{"compound": "delafossite AgO2Sc", "space_group": "#166", "method": "r2SCAN", "V/N [Å^3/atom]": 14}
{"compound": "TcPt3B", "space_group": "P3m1", "method": "r2SCAN", "D_calc [g/cm3]": 17.13, "signed distance to the hull of all other phases (positive above) [meV/atom]": 147, "atomization energy per atom [eV/atom]": 6.02, "total density of states (TDOS) at EF [per eV per atom]": 1.12}
{"compound": "(100) I4MgSn surface", "space_group": "#12", "method": "vdW-DF-cx", "E_surf [J m-2]": 0.1}
{"compound": "Si, doped with 10^19.8 cm⁻³ Ga, grown at 680 °C", "method": "VASP (PBEsol with hybrid band edges)", "log10 of the p-type carrier density in 1/cm³": 19.80, "chemical-potential supersaturation [eV]": 0.373}
{"compound": "NV⁻ center in diamond with one Si atom at a side site under (−1, −1, 0)% strain and with isotopic abundances of 0.7% ¹³C and 3.5% ²⁹Si", "method": "Our DFT code (PBE, 216 sites) and PyCCE", "isotropic ¹³C hyperfine coupling constant A_iso at C1 [MHz]": 140, "number of nuclear quantum memories per colour centre": 0.254, "inhomogeneous dephasing time T2* [µs]": 2.50, "T2 [ms]": 1.36}
{"compound": "BaF5La", "space_group": "#166", "method": "a learned potential, on slabs that it relaxed and DFT didn't", "area-weighted surface energy of the Wulff shape (MLIP-relaxed slabs, no DFT relaxation) [J m-2]": 0.45, "percentage area of the dominant form in the equilibrium habit, from slabs optimised with a machine-learned interatomic potential and not DFT [%]": 50, "equilibrium morphology flatness from MLFF-optimised slabs without DFT re-optimisation": 1.5, "equilibrium morphology elongation (slabs optimised with an ML potential, not with DFT)": 1, "sphericity of the equilibrium crystal shape from slabs relaxed with a machine-learning potential rather than DFT": 0.83}
{"compound": "CNaO3Rb", "space_group": "#194", "method": "r2SCAN", "net magnetic moment μ [Bohr magnetons per atom]": 0.0}
{"compound": "HoIrPtSi2", "space_group": "#129", "method": "r2SCAN", "remark": "4f moments left out", "net magnetic moment μ [Bohr magnetons per atom]": 0.0}
{"compound": "Ce4H(NH2)3N4", "space_group": "Cm", "method": "HSE06", "calculated direct gap Eg^dir [eV]": 2.61}
{"compound": "F–Si(O)(O)–O–Si–OH dimer", "method": "PBE", "destabilization energy from strain and crowding [eV per dimer]": 0.06, "ionization potential [eV]": 5.29}
{"compound": "Cs2SnO3", "space_group": "Cmcm", "method": "HSE06", "calculated direct gap Eg^dir [eV]": 4.19, "calculated band-gap energy (incl. SOC) [eV]": 4.18}
{"compound": "H6OsZn2", "space_group": "#148", "method": "HSE06", "calculated bandgap [eV]": 4.4}